Simulation summary

According to DFT-PBEsol, La2Ni4GaAl3 [P-4m2] (on the lattice of La2Pt4GaAl3) has a near-Fermi-level density of states (DOS, window half-width ≈ 0.2 eV) of 0.964 states/eV per atom.
At the rev-vdW-DF2 level, Ge2Ga2S5 [P-3m1, No. 164] ((0001) biaxial strain, ε = -1.2%) shows a near-Fermi-level density of states (DOS, window half-width ≈ 0.2 eV) of 0.123 states/eV per atom, a ΔE vs. the undeformed cell of 2.380 meV atom⁻¹ and an average in-plane stress (tensile positive) of -1.657 GPa.
At the DFT-PBEsol level, HfZrIr2Co2In2 [P-4m2, No. 115] shows a near-Fermi-level density of states (DOS, window half-width ≈ 0.2 eV) of 0.379 states/eV per atom, a near-E_F spin polarization of 64.67 %, a maximum local spin moment of 0.971 μ_B, an E_MAE (easy axis > 0) of -0.005 meV atom⁻¹, a uniaxial magnetocrystalline anisotropy constant K_u (positive for easy axis) of -0.053 MJ/m³ and an orbital contribution to the magnetic moment of the most magnetic element of 0.026 μ_B.
At the N12 level, Zr2WAg [P4/mmm, No. 123] shows a near-Fermi-level density of states (DOS, window half-width ≈ 0.2 eV) of 0.914 states/eV per atom and an average electron speed at the Fermi level of 3.642 10⁵ m/s.